Simulation summary

formula & method & remark & result \\
\hline
rhombohedral Ti8C5 (0001)/orthorhombic AlGaN2 (010) [wurtzite (10-10)] interface & r2SCAN+rVV10 & this method failed a lab check: work of separation & work of separation 4.05 J/m² \\
fcc Cu (111)/trigonal La2O3 (0001) interface & r2SCAN+rVV10 & this method failed a lab check: work of separation & work of separation 0.945 J/m² \\
orthorhombic Ca2SnO4 (010)/orthorhombic Zn2SnO4 (001) [spinel (100)] interface & r2SCAN+rVV10 & - & work of separation 2.85 J/m²; shortest distance across 2.05 Å; interface dipole -1.94 eV \\
cubic Lu2O3 (100)/4H SiC (11-20) interface & r2SCAN+rVV10 & - & work of separation 1.80 J/m²; shortest distance across 1.63 Å; interface dipole -0.518 eV \\
fluorite-type HgF2 (111)/β-ZrMo2O8 (20-1) interface, coincidence cell 2 & r2SCAN+rVV10 & - & work of separation 1.30 J/m²; shortest distance across 2.01 Å; interface dipole -1.18 eV \\
R-3c GaF3(01-12) on I-42m Zr3GeO8(001) & r2SCAN+rVV10 & - & work of separation 1.50 J/m²; shortest distance across 1.90 Å; interface dipole 1.89 eV \\
cubic SrF2 (111)/monoclinic V2O5 (001) interface & r2SCAN+rVV10 & - & work of separation 0.217 J/m²; shortest distance across 2.71 Å; interface dipole 0.268 eV \\
tetragonal CuAlSe2 (110)/monoclinic Cu2GeSe3 (010) interface & r2SCAN+rVV10 & - & work of separation 1.14 J/m²; shortest distance across 2.36 Å; interface dipole -0.155 eV \\
Fm-3m TaC(100) on Im-3m W(100) & r2SCAN+rVV10 & - & work of separation 6.53 J/m²; shortest distance across 2.07 Å; contact potential -0.579 eV \\
Pm-3m FeCo(110) on Pnma YScO3(001) & r2SCAN+rVV10 & this method failed a lab check: work of separation & work of separation 1.93 J/m² \\
cubic NaBr (100)/cubic AlP (110) interface & r2SCAN+rVV10 & - & work of separation 0.259 J/m²; shortest distance across 2.53 Å; interface dipole -1.66 eV \\
Fe (110) in contact with SrO-terminated SrTiO3 (001) (cubic perovskite structure) & r2SCAN+rVV10 & this method failed a lab check: a work of adhesion's change between two substrates & work of separation 1.13 J/m²; work of adhesion (at most twice the metal's surface energy) 1.13 J/m²; contact angle 127 degrees \\